Calculated properties

orthorhombic TiRuO4 (space group Cmmm) by SCAN -> volume 10.5 Å³/atom
monoclinic HgBe4Te5 (space group P2_1) by HSEsol -> formation energy -0.43 eV/atom
PbTa2O6 (space group C2/c) by r²SCAN -> density 9.31 g/cm³, energy above competing phases 7 meV/atom, cohesive energy 6.74 eV/atom
tetragonal MgSiTe5 (space group I-4) by an independent-particle absorption spectrum (r2SCAN+rVV10, shifted to HSE06's gap) -> calculated height of the onset of absorption above the band gap 0.09 eV, birefringence at 589 nm 3.095, refractive index at 589 nm 5.63
triclinic PbAl9P9Te2S36 (space group P1) by r2SCAN+rVV10 -> formation energy -0.65 eV/atom
monoclinic WSiO4 (space group Cc) by r2SCAN+U -> formation energy -2.38 eV/atom
rhombohedral ScRu4Si3 (space group R-3m) by r²SCAN -> magnetic moment 0.00 μB/atom
orthorhombic CaBi4Ti4O15 (space group Cmc2_1), (010) slab by r²SCAN (remark: perhaps lowered by a distortion) -> surface energy 0.99 J/m2
rhombohedral Mg3Ga3N5 (space group R3m), (11-20) slab by r²SCAN -> surface energy 1.66 J/m2
Sr3Co(CN)3 (space group P63/m) by Boltzmann equation in r2SCAN -> share of the lattice thermal conductivity that is tunnelling between modes at 300 K by the Boltzmann equation in r2SCAN 12.36 %, ratio of the best direction's lattice thermal conductivity to the worst's at 300 K by the Boltzmann equation in r2SCAN 1.90, lattice thermal conductivity in its worst direction at 300 K by the Boltzmann equation in r2SCAN 1.73 W/(m K), mean width of the phonons, as a share of their frequency, at 300 K by the Boltzmann equation in r2SCAN 3.56 %, mean lattice thermal conductivity in r2SCAN at 300 K 2.26 W/(m K)
trigonal AgZn7Al4 (space group P-3m1), (0001) slab by r²SCAN -> surface energy 0.86 J/m2
orthorhombic KNa8V3O3S9 (space group Cmc2_1) by r2SCAN, harmonic -> lowest optical phonon at Γ (negative if imaginary) by r2SCAN 25 cm⁻¹, highest phonon at Γ without the LO shift by r2SCAN 920 cm⁻¹, lowest phonon among the waves that double the cell (negative if imaginary) by r2SCAN 21 cm⁻¹, most imaginary phonon (negative, or 0 if there is none) by r2SCAN 0 cm⁻¹, top of the phonon spectrum by r2SCAN 920 cm⁻¹, mean phonon frequency by r2SCAN 230 cm⁻¹